DFT results

r²SCAN run on tetragonal Pt5InGe in P4/mmm, Ag on the Pt site (Ag_{Pt}) (12-fold site), sublattice concentration 1/20 finished: a-axis length = 4.010 Å, c lattice constant = 7.137 Å, avg. dopant–NN distance (12 neighbors) = 2.866 Å, change in average atomic volume = 0.306 %
GGA-PBEsol run on tetragonal Ni12AgSn3 in P4/mmm, Co on the Ni site (Co_{Ni}) (site 1 of 5), 8.33% Co doping finished: a-axis length = 3.677 Å, c lattice constant = 14.60 Å, avg. dopant–NN distance (12 neighbors) = 2.570 Å, change in average atomic volume = 0.173 %
r²SCAN run on tetragonal Pd9AgZn2 in P4/mmm finished: a-axis length = 3.920 Å, c lattice constant = 11.56 Å
HSE run on chalcopyrite CdGeP2 in I-42d, Se on the Cd site (Se_{Cd}), sublattice concentration 1/10 finished: a-axis length = 5.819 Å, c lattice constant = 10.66 Å, avg. dopant–NN distance (4 neighbors) = 2.657 Å, change in average atomic volume = 0.295 %